{"compound": "monoclinic HfO2", "space_group": "P21/c", "system": "vanadium (V, which isn't a vacancy) on Hf's site, charge +1, atom: O with 1 V at 1.76 Å and 2 Hf at 2.23 to 2.27 Å, 1.8 Å from the defect", "method": "r²SCAN ΔSCF", "remark": "such values missed their lab check", "oxygen 1s core-electron binding energy minus its value at the same site in the defect-free lattice [eV]": 0.89, "O 1s XPS chemical shift vs. the mean of all oxygen sites in the defect-free crystal [eV]": 0.65, "O 1s initial-state CLS vs. the equivalent site in defect-free bulk [eV]": 1.63, "core-hole screening component of the oxygen 1s XPS chemical shift vs. the same crystallographic site in the defect-free crystal [eV]": -0.74}
{"compound": "RuCl2(CO)3(ad) + Al(N(CH3)2)2(ad) → RuCl(CO)3(ad) + Al(N(CH3)2)2Cl(ad) on RuAl(100) (Al-terminated)", "method": "rev-vdW-DF2", "remark": "this method missed its lab check; close to its periodic image, so may depend on the cell's size; a lower path, on which other bonds change too, may exist; a lower minimum lies just before the saddle", "reaction barrier referenced to the separately adsorbed reactants [eV]": 0.15}
{"compound": "amorphous Ta2O5 surface with an OH density of 4.7 nm⁻²", "system": "reaction O-H* + MoO2Cl2 → O-MoOCl2(OH)* at a full inhibitor layer of acetic acid (bound by AcOH + OH* → C2H3O2* + H2O; 3.9 per nm²), less one molecule per cell,, supercell area 1.27 nm², p_gas = 10 Pa", "method": "transition-state theory on ωB97M-V//r²SCAN+rVV10", "remark": "not checked against measurements; from a constrained structure, not a true saddle; one patch of a glass that a learned potential made; the slab has a lower form; with estimated vibrations", "common logarithm of the forward reaction rate coefficient (per second, from the adsorbed state) at 400 °C": 0.2}
{"compound": "gas-phase reaction Ir(Me-amd)3 + H2O → Ir(OH)(Me-amd)2 + HMe-amd", "system": "Me-amd: N,N'-dimethylacetamidinato", "method": "ωB97M-V//PBE0-D3(BJ)", "remark": "not checked against measurements; the saddle lies below the separated products; the barrier from the reactants' complex may be much higher", "one-step enthalpic barrier at 298 K, measured from the isolated reactants [kJ/mol]": 51.1, "single-step activation free energy from separated reactants at 298 K and 1 bar [kJ/mol]": 108, "single-step activation free energy from separated reactants at 500 K and 1 bar [kJ/mol]": 144, "single-step activation free energy from separated reactants at 700 K and 1 bar [kJ/mol]": 180}
{"compound": "gaseous [ZnMe(SH)]2", "method": "PBE0-D3(BJ)", "distance from the central Zn to the ligand C atom [angstrom]": 1.940, "distance from the central Zn to the ligand S atom [angstrom]": 2.371, "IAO partial charge of the central Zn atom [e]": 1.22, "central-atom Zn charge from Bader charge analysis [e]": 0.88, "central atom–central atom distance [angstrom]": 3.020}
{"compound": "single Ag-for-Ni substitution 4.0 Å under the mixed Ni–Si termination of NiSi(111)", "system": "crystal axes b, a, c in order of increasing length", "method": "BEEF-vdW on rescaled rev-vdW-DF2 geometries", "remark": "the same calculation in rev-vdW-DF2 missed its lab check on pure metals", "Ag-on-Ni substitutional formation energy E_form with chemical potentials from the elemental solids (Ni ferromagnetic) [eV]": 2.49}
{"compound": "IrAl", "space_group": "No. 221", "system": "oxygen trapped by the iridium vacancy, O adjacent to 4 Al and 1 Ir", "method": "DFT-r2SCAN", "remark": "not checked against measurements; the real crystal is probably full of vacancies, unlike this ideal one", "ZPE-uncorrected E_bind(O_i–vacancy) with attraction taken as positive [eV]": 2.79, "vacancy trapping energy of interstitial oxygen with zero-point correction (positive when trapping is favorable) [eV]": 2.83}
{"compound": "perovskite-phase SrTiO3 with 2 niobium substituted for titanium and 1 strontium vacancy for every 4 formula units", "system": "minimum-energy configuration among those examined, symmetry C2, at zero applied stress", "method": "r²SCAN+rVV10", "remark": "not checked against measurements", "relative contribution of O orbitals to the VB edge": 0.98, "relative contribution of Ti orbitals to the CB edge": 0.58, "relative contribution of Nb orbitals to the CB edge": 0.36}
{"compound": "gaseous PtO(OH)2", "system": "name: dihydroxooxoplatinum", "method": "ωB97M-V without VV10//ωB97X-D3(BJ)", "μ_tot [D]": 2.14}
{"compound": "bilayer of a-HfO2 on top of a-InGaZnO4", "system": "O atom (bonded to 3 Hf at 2.09 to 2.11 Å; 2.2 Å into the amorphous HfO2 from the interface) in a stack", "method": "DFT-HSE06", "remark": "one small model of the interface", "IAO-derived net atomic charge q(O) in the ground state [e]": -0.78}
{"compound": "oxidation of the Si-Si bond in the silicon cluster model Si(SiH3)F2-SiH3 by H2SO5 in aqueous solution", "system": "3 extra waters included explicitly, relative to the preassociated etchant at 1 M, multistep oxidation path", "method": "LC-ωPBE-D3(BJ)/SMD//B3LYP-D4", "remark": "this method missed its lab check; the change with temperature is unreliable", "log10 of the pseudo-first-order Eyring rate constant per bond in s⁻¹ at 80 °C and 1 mol/L preassociated etchant": -2.0, "log10 of the pseudo-first-order Eyring rate constant per bond in s⁻¹ at 130 °C and 1 mol/L preassociated etchant": -1.4}
{"compound": "gas-phase dissociative electron attachment e⁻ + nPrCOOH → CH3CH2CH2CO2 + H⁻", "system": "parent molecule: butyric acid", "method": "ωB97M-V//ωB97X-D3(BJ)", "remark": "not checked against measurements", "0 K thermochemical limit for the reaction [eV]": 3.93}